Simulation summary

PBEsol+SOC gives Ti₂MnF₉ (titanium manganese fluoride) [P3̄m1] a density of states within about 0.4 eV of the Fermi energy of 0.431 states/eV per atom, a largest local spin magnetic moment μ_spin of 4.514 Bohr magnetons and a maximum absolute local orbital moment of 0.024 Bohr magnetons. BLYP gives ScHf₃Co₈ intermetallic [R3m] a density of states within about 0.4 eV of the Fermi energy of 1.279 states/eV per atom. DFT-r2SCAN gives Ni2Ge3Si [Aem2] a density of states within about 0.4 eV of the Fermi energy of 0.339 states/eV per atom. DFT-PBEsol predicts that AgCuHgGeTe₄ [Ama2] has a density of states within about 0.4 eV of the Fermi energy of 0.401 states/eV per atom. DFT-PBEsol predicts that ordered Ge₅Sn₁.₅Si₀.₅C [Cm] (+3.6% strain along [010], no Poisson relaxation) has a density of states within about 0.4 eV of the Fermi energy of 0.213 states/eV per atom, a strain energy per atom of 9.933 meV atom⁻¹ and an axial stress under uniaxial loading (tensile positive) of 4.113 GPa. AM05 predicts that WTa2Al8 [C2/m] (-1% uniaxial strain along [001]) has a density of states within about 0.4 eV of the Fermi energy of 0.394 states/eV per atom. DFT-PBEsol predicts that Ba₄SbO₆ [R3̄c] has a density of states within about 0.4 eV of the Fermi energy of 0.222 states/eV per atom, a G_VRH of 34.89 GPa, a VRH-averaged elastic modulus E of 91.28 GPa, a C11 of 119.3 GPa, a C12 of 57.68 GPa and a C13 of 49.17 GPa. DFT-r2SCAN predicts that MnFeSn intermetallic [Pnma] has a density of states within about 0.4 eV of the Fermi energy of 0.456 states/eV per atom, a degree of spin polarisation around EF of -39.72 % and a largest local spin magnetic moment μ_spin of 3.765 Bohr magnetons. DFT-r2SCAN predicts that Ru₄IrNiAl₆ intermetallic [P4mm] has a density of states within about 0.4 eV of the Fermi energy of 0.515 states/eV per atom. DFT-r2SCAN gives Sc4TiMnCo6 [P-3m1] (remark: doubtful) a density of states within about 0.4 eV of the Fermi energy of 0.811 states/eV per atom, a degree of spin polarisation around EF of -30.29 % and a largest local spin magnetic moment μ_spin of 3.229 Bohr magnetons. DFT-HSE06 gives NbPt3 [P21/m] (at 5 GPa) a density of states within about 0.4 eV of the Fermi energy of 0.312 states/eV per atom. rev-vdW-DF2 predicts that C₁₀H₆As₄O₄ [Fmmm] has a density of states within about 0.4 eV of the Fermi energy of 0.061 states/eV per atom. DFT (LDA) predicts that Pb5SnS5Te [P3m1] has a density of states within about 0.4 eV of the Fermi energy of 0.071 states/eV per atom. DFT-r2SCAN gives Ba3Sc2HfO9 [P-3m1] (+0.5% biaxial strain in the (0001) plane) a density of states within about 0.4 eV of the Fermi energy of 0.801 states/eV per atom, a strain energy per atom of 0.447 meV atom⁻¹ and a mean in-plane normal stress in the tension-positive convention of 1.194 GPa. SOGGA predicts that Pb4Ge7C5 [Pm] (on the lattice of Sn4Ge7C5) has a density of states within about 0.4 eV of the Fermi energy of 0.271 states/eV per atom. rev-vdW-DF2+U predicts that Nb₃NiO₈ (niobium nickel oxide) [Cm] has a density of states within about 0.4 eV of the Fermi energy of 0.214 states/eV per atom, a degree of spin polarisation around EF of -2.27 % and a largest local spin magnetic moment μ_spin of 1.766 Bohr magnetons.